Computed values

rocksalt MoC, under 10 GPa pressure by PET-MAD-S 1.6 (machine-learned potential) → enthalpy relative to the NiAs type structure 84.65 meV/atom
Al₂BiLuO₆ (R3) by mBJ → hole mass (harmonic mean over directions) 1.727 m_e